Calculated properties

1. Ni6AgS8 in R-3, neutral S vacancy (next to 1 Ag and 3 Ni), 30-atom cell, from the pure elements: MACE-MPA-0 (machine-learned potential) E_f 0.86 eV
2. Ge4SSe2Te in Pm, no. 6, two-dimensional crystal, N = 2 layers: r2SCAN+rVV10 (remark: doubtful) VBM depth below vacuum 4.80 eV
3. Br5Sn2Tl in Fmmm, no. 69, Cd_Tl center, 1 of 4 replaced: DFT-r2SCAN computed largest energy gap near the Fermi level 1.268 eV, computed HOMO-LUMO energy gap ΔEHL 0.684 eV
4. Ti4Pt4GeSi3 in I-42m, neutral Pt-on-Ti antisite (site 2 of 2), 24-atom cell, from the pure elements: r2SCAN+D3(BJ) E_f 4.51 eV
5. Nb2CN in Cmc21, (110) surface, 4.1 Å film: DFT-PBEsol density of states N(E) averaged over approximately EF ± 0.2 eV 0.689 states/eV per atom
6. In7GaSe8 in R3m, sheet, 1 layer: vdW-DF formation energy from the elements -0.52 eV/atom
7. La2PTe in R3m, no. 160, Te_P^0 center, relative to the pure elements, supercell of 28 atoms: DFT-HSE06 (remark: doubtful: it includes the strain energy of another functional's geometry) E_f 0.17 eV
8. FeVO4 in I-4m2, Zr substituting for V, 1 in 4: EV93 (remark: doubtful) total spin moment ms of the cell 0.013 Bohr magnetons, maximum local spin moment 3.637 Bohr magnetons
9. GeIrV6 in Pm-3, no. 200: DFT-HSE06 density of states N(E) averaged over approximately EF ± 0.4 eV 0.666 states/eV per atom
10. Nb2PdS6 in C2/m, no. 12, Mo_Nb center, 1 of 6 replaced: rVV10 substitution energy 1.54 eV
11. NiZn5 in Amm2, no. 38: SevenNet-l3i5 (machine-learned potential) GH 20.68 GPa, E_VRH 58.11 GPa, Poisson's ratio (Voigt–Reuss–Hill average) 0.405, polycrystalline P-wave velocity 4.071 km s⁻¹, transverse elastic wave velocity in the polycrystal 1.628 km s⁻¹, Debye temperature ΘD from the average sound velocity 229.6 K
12. AuLa4Ru in C2/c, no. 15: DFT-r2SCAN closest atom–atom distance 2.807 Å
13. AuBa2Pd4Sn3 in C222, no. 21, Sb_Sn center (5-fold site), 1 of 9 replaced: vdW-DF2 density of states N(E) averaged over approximately EF ± 0.4 eV 0.521 states/eV per atom
14. LaP2Rh2 in I4/mmm, no. 139, (1 0 0) slab, 8.3 Å thick: optB88-vdW density of states N(E) averaged over approximately EF ± 0.2 eV 0.601 states/eV per atom
15. Li3Ta3O8N in P1, middle pair: DFT-r2SCAN (remark: doubtful: the reference from which the result counts may be unsound) E_int of the pair (< 0 for attraction) -1.009 eV
16. In2MnO6Sn in R-3, no. 148, V_In^0 center, relative to the pure elements, supercell of 30 atoms: DFT-HSE06 (remark: not the ground state; doubtful: it includes the strain energy of another functional's geometry) E_f 5.03 eV
17. ilmenite LiNbO3, Fe_Li center, 1 of 8 replaced: WC total spin moment ms of the cell 3 Bohr magnetons, maximum local spin moment 3.281 Bohr magnetons
18. SbTeCl in P3m1, sheet, 1 layer: HSE06+D3(BJ) (remark: doubtful) VBM depth below vacuum 7.19 eV
19. Mo3S6Se2Sn in P3m1, no. 156, Al_Sn center, 1 of 4 replaced: vdW-DF2 (remark: doubtful: it includes the strain energy of another functional's geometry) substitution energy -2.84 eV
20. N2Zr3 in R3m, no. 160, (11-20) slab, 6.4 Å thick: DFT-HSE06 (remark: doubtful: it includes the strain energy of another functional's geometry) surface energy per unit area 2.21 J/m^2
21. CoH6Rb3 in Fm-3m, no. 225: r2SCAN+rVV10 formation energy from the elements -0.30 eV/atom
22. BCo6Ge2 in P-62m, no. 189, Si_Ge center, 1 of 6 replaced: DFT-r2SCAN substitution energy -0.91 eV
23. BiAlO3 in P4mm: DFT-HSE06 computed largest energy gap near the Fermi level 2.945 eV, computed HOMO-LUMO energy gap ΔEHL 2.945 eV
24. Cl6Na2SnSr in R3, no. 146, K_Na center (site 1 of 2), 1 of 8 replaced: r2SCAN+rVV10 substitution energy -0.14 eV